{"compound": "VCoRuSn", "space_group": "F-43m", "method": "r²SCAN + SOC", "m_orb(V) for M ∥ a [Bohr magnetons]": -0.008, "m_orb(Co) for M ∥ a [Bohr magnetons]": 0.043, "m_orb(Ru) for M ∥ a [Bohr magnetons]": -0.014}